{"compound": "Ga5HfRh", "space_group": "P4/mmm", "method": "r²SCAN", "bulk modulus K [GPa]": 121}
{"compound": "AgIrTi4", "space_group": "P4/mmm", "method": "r²SCAN", "bulk modulus K [GPa]": 148}
{"compound": "Ni4P4Ta5", "space_group": "I4/m", "method": "r²SCAN", "bulk modulus K [GPa]": 242}
{"compound": "H2Hf2Pd", "space_group": "I4/mmm", "method": "r²SCAN", "bulk modulus K [GPa]": 154}